Relaxed structures from a DFT study of B on Ga's site at the Sb core of the 90° Shockley partial in GaSb (F-43m)

They can include metastable forms and reference structures, such as a clean host or a free molecule. Learned potentials proposed many of the starting structures, and made any amorphous part.

The defect in the dipole's cell (BGa287Sb288, charge +2), relaxed in r2SCAN:
576
Lattice="21.2393 -21.3152 0.0118 23.7565 21.3152 -0.032 0 0 17.3492" pbc="T T T"
Sb 22.118 -18.204 0.011
Ga 24.598 -17.308 0.012
Sb 24.483 -14.65 0.009
Sb 16.973 -14.631 0.01
Ga 19.481 -13.744 0.011
Ga 26.951 -13.719 0.003
Sb 11.88 -11.112 0.017
Sb 19.441 -11.082 0.009
Sb 26.915 -11.077 0.001
Ga 21.95 -10.203 0.005
Sb 29.42 -7.567 -0.005
Sb 21.981 -7.542 0.006
Ga 24.488 -6.655 0.002
Ga 31.912 -6.71 0.016
Ga 9.308 -6.627 0.016
Ga 16.979 -6.648 0
Sb 31.953 -4.061 0.011
Sb 9.214 -3.958 0.018
Sb 17.104 -3.984 -0.005
Sb 24.608 -3.993 0.004
Ga 4.146 -3.107 0.017
Ga 19.654 -3.107 0.002
Ga 27.117 -3.101 -0.003
Sb 20.014 -0.457 0.003
Ga 1.216 0.45 0.027
Sb 22.864 3.108 -0.002
Sb 38.373 3.081 0.009
Sb 15.526 3.231 0.001
Ga 33.131 3.797 0.022
Ga 25.39 4.011 -0.004
Ga 40.863 4.03 -0.01
Ga 18.003 4.056 0.001
Sb 33.122 6.523 -0.004
Sb 18.072 6.691 0.007
Sb 25.507 6.669 -0.001
Ga 28.031 7.542 0.001
Ga 35.626 7.504 -0.013
Ga 20.555 7.571 -0.002
Sb 13.122 10.181 -0.016
Sb 20.574 10.221 0.001
Sb 28.069 10.208 -0.002
Ga 15.609 11.042 0.029
Ga 23.064 11.112 -0.008
Ga 30.59 11.082 0.01
Sb 23.02 13.77 -0.013
Sb 30.56 13.757 -0.006
Ga 25.516 14.656 -0.013
Sb 25.401 17.317 -0.022
Ga 20.379 18.192 -0.028
Ga 34.44 -3.233 0.127
Sb 3.76 -0.449 0.095
Ga 8.594 0.431 0.081
Sb 15.578 13.68 0.071
Ga 14.955 0.669 0.334
Sb 34.923 -0.605 0.373
Ga 12.662 0.657 1.339
Sb 37.513 -0.611 1.863
Sb 13.229 -3.863 2.006
Sb 11.88 3.148 2.027
Sb 30.625 -11.1 2.146
Ga 13.173 -6.555 2.095
Ga 37.97 -3.214 2.14
Ga 15.857 -3.047 2.144
Sb 31.098 -0.508 2.122
Ga 26.28 0.463 2.103
Ga 42.471 0.47 2.111
Ga 7.035 4.055 2.122
Ga 14.295 4.141 2.134
Ga 9.418 7.586 2.102
Sb 21.634 17.299 2.139
Ga 24.109 18.196 2.141
Sb 23.744 20.855 2.144
Sb 18.389 -18.189 2.177
Ga 20.88 -17.291 2.182
Sb 20.746 -14.638 2.176
Sb 28.186 -14.621 2.154
Ga 15.658 -13.79 2.179
Ga 23.239 -13.755 2.173
Sb 15.651 -11.102 2.171
Sb 23.195 -11.098 2.171
Ga 33.126 -10.287 2.16
Ga 10.624 -10.174 2.189
Ga 18.173 -10.205 2.18
Ga 25.685 -10.204 2.172
Sb 33.108 -7.659 2.164
Sb 25.71 -7.551 2.17
Sb 10.635 -7.473 2.179
Sb 18.211 -7.531 2.186
Ga 20.738 -6.656 2.177
Ga 28.205 -6.676 2.162
Sb 5.453 -3.974 2.193
Sb 20.866 -3.99 2.185
Sb 28.3 -4.02 2.164
Ga 30.795 -3.165 2.186
Ga 23.393 -3.092 2.171
Ga 7.964 -3.029 2.228
Sb 16.413 -0.428 2.245
Sb 23.731 -0.44 2.156
Ga 18.907 0.449 2.205
Ga 5.072 0.455 2.247
Sb 4.595 3.101 2.17
Sb 19.157 3.106 2.173
Sb 26.649 3.108 2.153
Ga 36.951 3.873 2.163
Ga 21.654 4.004 2.17
Ga 29.222 3.965 2.16
Sb 29.304 6.637 2.161
Sb 36.888 6.576 2.155
Sb 21.769 6.662 2.168
Sb 14.353 6.754 2.172
Ga 31.862 7.457 2.182
Ga 16.851 7.558 2.177
Ga 24.269 7.562 2.167
Sb 16.853 10.193 2.192
Sb 24.307 10.224 2.165
Sb 31.879 10.166 2.167
Ga 19.327 11.101 2.165
Ga 26.815 11.111 2.164
Sb 19.277 13.754 2.157
Sb 26.787 13.777 2.159
Ga 21.758 14.643 2.155
Ga 29.299 14.672 2.165
Ga 35.568 -6.771 2.255
Sb 35.528 -4.13 2.337
Sb 34.314 3.006 2.296
Sb 7.662 -0.364 2.413
Ga 33.566 0.441 2.473
Sb 12.671 -0.38 3.873
Ga 12.073 -2.979 4.227
Sb 41.199 -0.459 4.229
Ga 38.616 0.459 4.164
Ga 10.679 4.099 4.226
Sb 22.126 -18.202 4.348
Sb 24.476 -14.654 4.343
Sb 16.969 -14.647 4.342
Ga 19.479 -13.757 4.343
Ga 26.956 -13.768 4.338
Sb 19.444 -11.095 4.342
Sb 26.902 -11.121 4.336
Ga 29.386 -10.255 4.321
Ga 14.393 -10.159 4.33
Ga 21.952 -10.213 4.34
Sb 21.987 -7.552 4.339
Sb 29.378 -7.622 4.33
Sb 14.411 -7.464 4.304
Ga 31.877 -6.85 4.334
Ga 24.489 -6.655 4.337
Sb 31.881 -4.234 4.331
Sb 24.611 -3.997 4.334
Sb 39.187 -4.044 4.335
Ga 4.113 -3.123 4.349
Ga 27.116 -3.106 4.33
Sb 3.742 -0.461 4.347
Sb 27.398 -0.453 4.307
Ga 29.89 0.443 4.254
Ga 1.229 0.458 4.317
Sb 15.445 3.103 4.281
Sb 22.88 3.11 4.336
Sb 38.32 3.103 4.319
Sb 8.204 3.222 4.324
Ga 17.932 3.986 4.336
Ga 25.409 4.007 4.326
Ga 40.844 4.009 4.304
Sb 18.041 6.643 4.345
Sb 10.654 6.731 4.257
Sb 25.525 6.672 4.33
Ga 20.53 7.539 4.333
Ga 35.632 7.507 4.335
Ga 13.13 7.597 4.338
Ga 28.05 7.557 4.328
Sb 13.115 10.222 4.341
Sb 20.559 10.196 4.33
Sb 28.093 10.231 4.328
Ga 23.049 11.096 4.333
Ga 30.622 11.121 4.329
Sb 23.007 13.756 4.325
Sb 30.624 13.817 4.324
Ga 18.039 14.619 4.332
Ga 25.502 14.641 4.323
Sb 25.377 17.301 4.312
Ga 20.39 18.207 4.302
Ga 24.604 -17.304 4.351
Sb 11.883 -11.108 4.354
Ga 16.957 -6.607 4.353
Ga 9.389 -6.508 4.356
Sb 17.05 -3.933 4.364
Sb 9.409 -3.794 4.359
Ga 19.624 -3.083 4.351
Sb 19.998 -0.435 4.425
Ga 15.156 0.43 4.394
Ga 22.55 0.457 4.366
Sb 30.446 3.059 4.358
Sb 33.101 6.58 4.403
Ga 15.612 11.051 4.358
Sb 15.585 13.685 4.387
Ga 34.287 -3.278 4.532
Ga 33.066 3.884 4.468
Ga 8.778 0.653 4.683
Sb 33.83 -0.68 4.991
Ga 11.065 0.641 5.692
Sb 31.195 -0.666 6.261
Sb 37.662 -0.498 6.418
Ga 42.476 0.461 6.406
Sb 11.826 3.131 6.375
Ga 9.427 7.572 6.445
Sb 18.36 -18.199 6.51
Ga 20.859 -17.305 6.515
Sb 20.736 -14.647 6.516
Sb 28.183 -14.614 6.522
Ga 23.232 -13.765 6.515
Ga 15.704 -13.74 6.51
Sb 15.674 -11.069 6.495
Sb 23.187 -11.107 6.512
Sb 30.627 -11.105 6.488
Ga 33.115 -10.252 6.522
Ga 10.626 -10.171 6.523
Ga 18.194 -10.194 6.508
Ga 25.677 -10.217 6.503
Sb 25.697 -7.566 6.507
Sb 33.106 -7.625 6.53
Sb 10.635 -7.475 6.522
Sb 18.23 -7.53 6.504
Ga 20.753 -6.654 6.507
Ga 28.191 -6.707 6.501
Ga 13.169 -6.555 6.493
Sb 28.262 -4.062 6.504
Sb 5.425 -4.009 6.509
Sb 20.884 -3.994 6.504
Sb 13.217 -3.861 6.48
Ga 30.752 -3.262 6.479
Ga 37.954 -3.161 6.501
Ga 7.924 -3.054 6.507
Ga 23.411 -3.096 6.507
Sb 23.772 -0.448 6.522
Ga 26.288 0.476 6.507
Sb 4.593 3.115 6.51
Sb 19.136 3.095 6.508
Sb 26.632 3.121 6.507
Ga 14.311 4.003 6.465
Ga 21.647 3.993 6.5
Ga 29.184 3.999 6.501
Ga 37.039 3.992 6.525
Ga 7.045 4.065 6.52
Sb 14.331 6.655 6.487
Sb 21.763 6.658 6.503
Sb 29.29 6.663 6.509
Sb 36.952 6.659 6.502
Ga 16.816 7.535 6.508
Ga 24.27 7.548 6.499
Ga 31.827 7.533 6.542
Sb 16.836 10.182 6.526
Sb 24.304 10.212 6.499
Sb 31.866 10.215 6.516
Ga 19.322 11.07 6.497
Ga 26.813 11.094 6.498
Sb 19.286 13.719 6.487
Sb 26.775 13.759 6.492
Ga 21.756 14.647 6.49
Ga 29.287 14.639 6.49
Sb 21.64 17.308 6.477
Ga 24.118 18.206 6.481
Sb 23.784 20.869 6.456
Ga 35.591 -6.793 6.575
Sb 35.558 -4.163 6.644
Ga 15.812 -3.008 6.554
Sb 7.326 -0.436 6.614
Ga 4.842 0.451 6.555
Ga 18.684 0.452 6.584
Sb 34.524 3.054 6.638
Sb 16.08 -0.348 6.737
Ga 35.231 0.479 6.924
Sb 11.061 -0.415 8.207
Ga 38.903 0.448 8.533
Sb 14.445 -7.513 8.64
Sb 39.199 -4.097 8.645
Ga 11.718 -3.01 8.554
Sb 27.595 -0.457 8.608
Sb 41.379 -0.464 8.619
Ga 30.199 0.443 8.574
Sb 30.491 3.089 8.645
Ga 10.693 4.082 8.559
Sb 10.645 6.711 8.612
Sb 22.117 -18.205 8.686
Ga 24.597 -17.309 8.686
Sb 24.482 -14.651 8.683
Sb 16.974 -14.632 8.684
Ga 19.482 -13.745 8.687
Ga 26.951 -13.718 8.678
Sb 11.883 -11.096 8.696
Sb 19.443 -11.082 8.684
Sb 26.916 -11.076 8.676
Ga 14.405 -10.192 8.668
Ga 21.952 -10.202 8.681
Ga 29.409 -10.21 8.657
Sb 29.425 -7.564 8.671
Sb 21.986 -7.54 8.682
Ga 24.494 -6.652 8.679
Ga 31.915 -6.7 8.691
Ga 9.307 -6.627 8.692
Ga 16.982 -6.644 8.675
Sb 31.966 -4.05 8.692
Sb 9.213 -3.958 8.692
Sb 17.107 -3.981 8.67
Sb 24.62 -3.989 8.68
Ga 4.142 -3.109 8.691
Ga 19.657 -3.105 8.677
Ga 27.134 -3.094 8.673
Sb 20.021 -0.456 8.679
Ga 1.204 0.448 8.709
Ga 22.538 0.461 8.664
Sb 8.268 3.109 8.659
Sb 22.868 3.11 8.674
Sb 38.354 3.071 8.675
Sb 15.526 3.231 8.675
Ga 25.396 4.011 8.676
Ga 40.848 4.024 8.661
Ga 18.002 4.059 8.672
Sb 33.109 6.595 8.703
Sb 18.071 6.694 8.676
Sb 25.51 6.669 8.676
Ga 28.034 7.542 8.682
Ga 35.633 7.525 8.669
Ga 13.133 7.555 8.652
Ga 20.554 7.576 8.672
Sb 13.121 10.184 8.66
Sb 20.571 10.227 8.675
Sb 28.069 10.208 8.676
Ga 15.605 11.054 8.699
Ga 23.062 11.114 8.667
Ga 30.591 11.078 8.694
Sb 15.575 13.694 8.74
Sb 23.016 13.773 8.663
Sb 30.56 13.755 8.673
Ga 18.05 14.578 8.655
Ga 25.512 14.657 8.662
Sb 25.395 17.318 8.655
Ga 20.395 18.186 8.652
Sb 3.752 -0.45 8.772
Ga 8.591 0.43 8.755
Ga 33.088 3.902 8.753
Ga 34.463 -3.253 8.865
Ga 14.953 0.669 9.007
Sb 34.978 -0.674 9.375
Ga 12.66 0.657 10.012
Sb 37.619 -0.657 10.565
Sb 13.228 -3.863 10.681
Sb 11.88 3.148 10.7
Sb 28.186 -14.62 10.828
Ga 23.24 -13.754 10.849
Sb 15.651 -11.102 10.846
Sb 23.197 -11.096 10.846
Sb 30.625 -11.098 10.822
Ga 33.125 -10.282 10.837
Ga 25.687 -10.201 10.848
Sb 33.11 -7.653 10.842
Sb 25.716 -7.547 10.846
Ga 28.211 -6.671 10.838
Ga 13.172 -6.555 10.772
Sb 28.312 -4.014 10.843
Ga 37.998 -3.269 10.833
Ga 23.397 -3.089 10.843
Ga 15.856 -3.047 10.817
Sb 31.165 -0.502 10.847
Sb 23.75 -0.44 10.829
Ga 26.309 0.459 10.777
Ga 42.47 0.47 10.831
Sb 4.595 3.102 10.844
Sb 19.157 3.108 10.845
Sb 26.656 3.106 10.834
Ga 36.947 3.871 10.84
Ga 21.653 4.006 10.843
Ga 29.231 3.959 10.849
Ga 7.035 4.055 10.796
Ga 14.295 4.141 10.808
Sb 29.307 6.633 10.845
Sb 36.889 6.575 10.83
Sb 21.767 6.665 10.842
Sb 14.353 6.753 10.845
Ga 9.418 7.587 10.777
Ga 16.851 7.557 10.847
Ga 24.268 7.563 10.842
Sb 24.305 10.225 10.84
Ga 19.328 11.1 10.848
Ga 26.813 11.112 10.84
Sb 19.278 13.752 10.85
Sb 26.786 13.778 10.834
Ga 21.758 14.642 10.835
Ga 29.298 14.673 10.842
Sb 21.634 17.299 10.828
Ga 24.108 18.196 10.824
Sb 23.744 20.855 10.84
Sb 18.386 -18.19 10.85
Ga 20.877 -17.292 10.855
Sb 20.746 -14.638 10.852
Ga 15.658 -13.79 10.853
Ga 10.624 -10.174 10.872
Ga 18.174 -10.205 10.854
Sb 10.635 -7.473 10.857
Sb 18.212 -7.53 10.861
Ga 20.739 -6.655 10.852
Sb 5.451 -3.973 10.868
Sb 20.87 -3.989 10.859
Ga 30.808 -3.153 10.868
Ga 7.962 -3.029 10.903
Sb 16.412 -0.428 10.918
Ga 5.07 0.454 10.921
Ga 18.905 0.451 10.875
Ga 31.861 7.463 10.903
Sb 16.854 10.191 10.858
Sb 31.878 10.171 10.864
Ga 35.581 -6.797 10.951
Sb 34.319 3.005 10.975
Sb 35.551 -4.162 11.063
Sb 7.66 -0.365 11.087
Ga 33.621 0.441 11.376
Sb 12.671 -0.38 12.546
Ga 12.073 -2.979 12.901
Sb 41.157 -0.458 12.94
Ga 38.555 0.456 12.877
Ga 10.678 4.098 12.9
Sb 10.654 6.729 12.931
Sb 22.127 -18.2 13.023
Ga 24.606 -17.302 13.024
Sb 24.479 -14.65 13.018
Sb 16.967 -14.648 13.016
Ga 19.477 -13.757 13.019
Ga 26.96 -13.763 13.012
Sb 11.882 -11.122 13.032
Sb 19.443 -11.096 13.017
Sb 26.908 -11.113 13.011
Ga 14.39 -10.167 13.006
Ga 21.951 -10.213 13.015
Ga 29.393 -10.243 12.996
Sb 21.987 -7.552 13.014
Sb 29.392 -7.606 13.006
Sb 14.409 -7.471 12.979
Ga 31.894 -6.821 13.012
Ga 24.489 -6.655 13.011
Ga 16.954 -6.61 13.027
Ga 9.388 -6.507 13.032
Sb 31.903 -4.196 13.017
Sb 24.609 -3.997 13.008
Sb 17.048 -3.935 13.037
Sb 9.409 -3.794 13.033
Ga 4.114 -3.122 13.025
Ga 19.621 -3.084 13.022
Ga 27.113 -3.108 13.005
Sb 3.746 -0.46 13.026
Sb 27.41 -0.457 12.991
Ga 29.906 0.438 12.952
Ga 1.236 0.46 13.003
Ga 22.546 0.457 13.03
Sb 30.468 3.048 13.046
Sb 15.445 3.102 12.954
Sb 22.878 3.11 13.008
Sb 38.331 3.105 12.986
Sb 8.204 3.221 12.998
Ga 17.931 3.986 13.008
Ga 25.406 4.007 13
Ga 40.851 4.011 12.977
Sb 18.04 6.642 13.017
Sb 25.522 6.672 13.004
Ga 20.529 7.538 13.009
Ga 35.627 7.489 13.016
Ga 13.13 7.593 13.012
Ga 28.047 7.555 13.006
Sb 13.116 10.218 13.015
Sb 20.559 10.194 13.009
Sb 28.092 10.23 13.004
Ga 15.621 11.023 13.035
Ga 23.049 11.096 13.008
Ga 30.618 11.128 13.014
Sb 23.007 13.755 13.003
Sb 30.623 13.822 13.003
Ga 18.039 14.625 13.03
Ga 25.502 14.641 13
Sb 25.378 17.3 12.992
Ga 20.386 18.211 12.992
Sb 39.181 -4.032 13.055
Sb 19.994 -0.435 13.094
Ga 15.156 0.43 13.067
Sb 33.115 6.519 13.107
Sb 15.601 13.65 13.069
Ga 33.126 3.789 13.213
Ga 34.314 -3.245 13.257
Ga 8.78 0.652 13.355
Sb 33.911 -0.628 13.931
Ga 11.066 0.641 14.366
Sb 31.188 -0.649 14.993
Sb 11.827 3.131 15.049
Sb 37.412 -0.395 15.112
Ga 42.469 0.463 15.085
Ga 14.311 4.001 15.139
Ga 9.426 7.569 15.119
Sb 23.779 20.87 15.135
Sb 18.364 -18.196 15.185
Ga 20.861 -17.303 15.189
Sb 20.737 -14.646 15.191
Sb 28.182 -14.615 15.197
Ga 15.682 -13.771 15.185
Ga 23.233 -13.764 15.189
Sb 15.662 -11.092 15.169
Sb 23.188 -11.106 15.186
Sb 30.625 -11.109 15.162
Ga 33.113 -10.261 15.195
Ga 10.624 -10.178 15.197
Ga 18.183 -10.206 15.182
Ga 25.678 -10.216 15.177
Sb 25.698 -7.565 15.181
Sb 33.101 -7.636 15.204
Sb 10.634 -7.479 15.196
Sb 18.223 -7.539 15.178
Ga 35.596 -6.848 15.248
Ga 20.746 -6.66 15.18
Ga 28.192 -6.705 15.175
Ga 13.168 -6.558 15.167
Sb 28.256 -4.059 15.179
Sb 5.427 -4.005 15.184
Sb 20.876 -3.998 15.177
Sb 13.217 -3.864 15.154
Ga 30.743 -3.252 15.161
Ga 7.927 -3.053 15.181
Ga 23.403 -3.099 15.178
Ga 37.887 -3.085 15.182
Ga 15.811 -3.01 15.228
Sb 23.754 -0.449 15.189
Ga 4.851 0.453 15.23
Ga 26.262 0.479 15.167
Sb 4.593 3.115 15.184
Sb 19.133 3.095 15.182
Sb 26.63 3.121 15.179
Ga 37.037 3.924 15.203
Ga 21.644 3.99 15.172
Ga 29.186 3.994 15.174
Ga 7.046 4.065 15.194
Sb 36.929 6.603 15.177
Sb 14.332 6.652 15.162
Sb 21.762 6.654 15.177
Sb 29.292 6.659 15.182
Ga 16.82 7.525 15.186
Ga 24.267 7.547 15.172
Ga 31.836 7.515 15.216
Sb 16.841 10.169 15.207
Sb 24.303 10.21 15.174
Sb 31.868 10.202 15.19
Ga 19.323 11.068 15.177
Ga 26.811 11.094 15.172
Sb 19.288 13.72 15.174
Sb 26.776 13.759 15.166
Ga 21.758 14.648 15.168
Ga 29.286 14.645 15.165
Sb 21.642 17.309 15.158
Ga 24.119 18.207 15.159
Sb 35.561 -4.226 15.322
Sb 7.332 -0.435 15.289
Ga 18.682 0.452 15.255
Sb 34.635 2.721 15.348
Sb 16.079 -0.349 15.41
B 35.222 0.38 15.564
Sb 11.063 -0.415 16.882
Ga 11.72 -3.01 17.228
Ga 30.108 0.45 17.241
Ga 38.827 0.45 17.192
Ga 10.694 4.081 17.234
Ga 14.4 -10.201 17.341
Ga 29.408 -10.213 17.331
Sb 14.442 -7.52 17.313
Sb 39.17 -4.056 17.305
Sb 27.535 -0.459 17.277
Sb 41.321 -0.461 17.268
Ga 22.528 0.46 17.335
Sb 8.268 3.109 17.334
Sb 30.49 3.078 17.314
Sb 10.645 6.71 17.287
Ga 13.133 7.551 17.326
Ga 18.037 14.607 17.323
